Na4GaCr3O8 (R-3m, No. 166) / r²SCAN+U / mean Bader basin volume (Na): 7.5 Å³ / mean Bader basin volume (Ga): 7.2 Å³ / mean Bader basin volume (Cr): 7.8 Å³ / mean Bader basin volume (O): 12.8 Å³
Zr4Co2Al5 (P2/m, No. 10) / r²SCAN / plasma frequency: 2.44 eV / rms Fermi velocity: 3.06 ×10⁵ m/s / resistivity times mean free path: 26.8 ×10⁻¹⁶ Ω m² / lowest plasma frequency: 1.92 eV / highest plasma frequency: 3.19 eV / resistivity times mean free path along best axis: 16.2 ×10⁻¹⁶ Ω m²
RbErZnTe3 (Cmcm, No. 63) / r²SCAN+rVV10 / formation energy: -1.3 eV/atom
ScNbSb (I4/mmm, No. 139) / r²SCAN / electrons per atom (filled shells, Sc 3d): 2.0 / band centre from the Fermi level (filled shells, Sc 3d): -1.71 eV / electrons per atom (filled shells, Nb 4d): 4.4 / band centre from the Fermi level (filled shells, Nb 4d): -1.94 eV / electrons per atom (filled shells, Sb 5s): 1.5 / band centre from the Fermi level (filled shells, Sb 5s): -10.27 eV
SrAu9Al3 (C2/m, No. 12) / r²SCAN / field gradient Vzz (Sr): 1.93 ×10²¹ V/m² / field gradient's asymmetry (Sr): 0.41 / quadrupole coupling size (Sr): 14.2 MHz / highest NQR line (Sr): 2.33 MHz
C8H18N2NiP2S2 (P21/c, No. 14) / r²SCAN+rVV10 / energy above hull: 127 meV/atom / cohesive energy: 4.14 eV/atom / density: 1.58 g/cm³
Mg2MnTaN4 (P2/m, No. 10) / r²SCAN / log moment slope with log volume: 0.83 / hydrostatic bulk modulus: 184 GPa
TlGeBr2Cl (Cm, No. 8) / r²SCAN+rVV10 / hole mass (at 7° from a): 0.10 m_e / hole mass (along b): 0.13 m_e / hole mass (at 7° from the normal to the ab plane): 0.26 m_e
TiCu (P4mm, No. 99) / r²SCAN / mean Bader basin volume (Ti): 12.2 Å³ / mean Bader basin volume (Cu): 15.9 Å³
Ti2MnFePt2Ga2 (P-4m2, No. 115) / r²SCAN / mean Bader charge (Ti): 1.41 e / mean Bader charge (Mn): 0.32 e / mean Bader charge (Fe): -0.11 e / mean Bader charge (Pt): -1.69 e / mean Bader charge (Ga): 0.17 e
Sc2WB6 (P6/mmm, No. 191) / r²SCAN / absorption of a small sphere in water (400 to 700 nm): 15 μm²/μm³ / absorption of a small sphere in water (700 to 1350 nm): 4.9 μm²/μm³
Gd3OsO7 (Amm2, No. 38) / r²SCAN / electrons per atom (filled shells, O 2p): 4.9 / band centre from the valence band top (filled shells, O 2p): -3.30 eV
Na2AgNiF6 (P21/c, No. 14) / r²SCAN+U shifted to the HSE06 gap / calculated onset above band gap: 0.24 eV / onset of direct absorption at 10 per μm: 2.18 eV / direct absorption at 589 nm: 4.3 per μm / efficiency of an ideal solar cell 0.5 μm thick by direct absorption: 18.6 %
Na4SmDy3S8 (R-3m, No. 166) / r²SCAN / distance to the next valence band: 0.00 eV
KNa2PuO5 (Immm, No. 71) / r²SCAN+U / sizes of spin moments (with spin-orbit coupling, Pu): 1.04 μB
Sc3Pt3Al8 (C2/m) / r²SCAN / states at the Fermi level per eV per atom of its element (Sc 3d): 0.65 / states at the Fermi level per eV per atom of its element (Pt 5d): 0.15 / states at the Fermi level per eV per atom of its element (Al 3p): 0.20
K4InPu3O12 (P-1, No. 2) / r²SCAN+U / field gradient Vzz (In): -12.0 ×10²¹ V/m² / field gradient's asymmetry (In): 0.13 / quadrupole coupling size (In): 224 MHz / highest NQR line (In): 37.3 MHz
Ba2PuPoO6 (P-1, No. 2) / r²SCAN+U / formation energy: -2.7 eV/atom
digallium pentatelluride (C2/m, No. 12) / r²SCAN+rVV10 shifted to the HSE06 gap / calculated onset above band gap: 0.44 eV / onset of direct absorption at 10 per μm: 2.00 eV
Ru(NH3)2(NO)Cl3 (P21/c, No. 14) / r²SCAN+rVV10 / mean Bader basin volume (Ru): 12.2 Å³ / mean Bader basin volume (O): 15.5 Å³ / mean Bader basin volume (N): 13.0 Å³ / mean Bader basin volume (H): 3.3 Å³ / mean Bader basin volume (Cl): 29.9 Å³
La2SnO5 (Pbam, No. 55) / r²SCAN / field gradient Vzz (La): 8.34 ×10²¹ V/m² / field gradient's asymmetry (La): 0.36 / quadrupole coupling size (La): 41.5 MHz / highest NQR line (La): 8.78 MHz / field gradient Vzz (Sn): 11.4 ×10²¹ V/m² / field gradient's asymmetry (Sn): 0.28
Ba8PdZn2 (C2/m) / r²SCAN+rVV10 / nearest neighbours (Zn–Zn): 2.85 Å / nearest neighbours (Ba–Pd): 3.06 Å / nearest neighbours (Ba–Zn): 3.34 Å
Li2CoSnS4 (Pc) / r²SCAN / mean Bader basin volume (Li): 3.7 Å³ / mean Bader basin volume (Co): 13.1 Å³ / mean Bader basin volume (Sn): 18.5 Å³ / mean Bader basin volume (S): 32.7 Å³
Sc3CoPd2 (P4/mmm) / r²SCAN / magnetic moment: 0.0 μB/atom